First-principles data

SevenNet-l3i5 (machine-learned potential) predicts that a neutral vacancy on the Hf sublattice (v_Hf) (site 3 of 3) in VHf3S8 (P2/m) (24-atom supercell, referenced to the pure elements) (remark: doubtful: it includes the strain energy of another functional's geometry) has a formation energy E_f of 7.41 eV.
DFT-PBEsol gives neutral H at an interstitial site (H_i) in NiPt14V (P4/mmm) (32-atom supercell, referenced to the pure elements) (remark: doubtful: this method may have relaxed the cell to another structure than the given one) a formation energy E_f of 0.30 eV.
DFT-r2SCAN predicts that a neutral vacancy on the Y sublattice (V_Y) in AlGaAu2Y (P4/nmm) (30-atom supercell, referenced to the pure elements) (remark: doubtful) has a formation energy E_f of 3.78 eV.
rVV10 predicts that a neutral vacancy on the Mg sublattice (V_Mg) in YMg6Ca2 (P6/mmm) (27-atom supercell, referenced to the pure elements) (remark: doubtful: it includes the strain energy of another functional's geometry) has a formation energy E_f of 1.10 eV.